Calculations on NaLiIr2O4 in #10 (biaxially strained by -2.4% in the (010) plane) with HSE06@PBE yield a calculated smallest valence-to-conduction band gap at the same k-point of 3.204 eV.

Calculations on GeSb2Se4 in #160 with rev-vdW-DF2 yield a calculated smallest valence-to-conduction band gap at the same k-point of 0.434 eV.

With GLLB-SC, we obtain for a 2D slab of BiSb5Se3Te6 (uniaxial strain ε_xx = +1.5%, x ∥ shortest lattice vector) a calculated smallest valence-to-conduction band gap at the same k-point of 1.356 eV.

With WC, we obtain for GaAlBN3 in #20 a calculated smallest valence-to-conduction band gap at the same k-point of 3.379 eV.

Calculations on TiAsCl in P3m1 (+0.5% biaxial strain in the (0001) plane) with GW (G₀W₀@PBEsol) yield a calculated smallest valence-to-conduction band gap at the same k-point of 1.270 eV.

With GFN1-xTB (tight binding), we obtain for SnSi7 in Pm (-1.5% biaxial strain in the (001) plane) a calculated smallest valence-to-conduction band gap at the same k-point of 0.357 eV.

Calculations on W2Mo2S7Se in #6 (ε = -3% along [010], all other strain components zero) with PBE+D3(BJ) yield a calculated smallest valence-to-conduction band gap at the same k-point of 1.231 eV.

With hybrid DFT (HSE06), we obtain for InScAl2N4 in P3m1 (+2% biaxial strain in the (10-10) plane, other dimensions held) a calculated smallest valence-to-conduction band gap at the same k-point of 2.468 eV.

Calculations on KNaGeAs2 in #46 (biaxially strained by -1.5% in the (001) plane) with DFT (PBEsol) yield a calculated smallest valence-to-conduction band gap at the same k-point of 0.664 eV.

Calculations on Ba3In2O6 in #139 (biaxially strained by -2.4% in the (100) plane) with PBEsol0 yield a calculated smallest valence-to-conduction band gap at the same k-point of 3.398 eV.

With r²SCAN+rVV10, we obtain for Pb4SSeTe2 in #6 a calculated smallest valence-to-conduction band gap at the same k-point of 0.840 eV.

Calculations on BeCd2MgSe4 in Pmm2 with HSE06@PBE yield a calculated smallest valence-to-conduction band gap at the same k-point of 2.368 eV.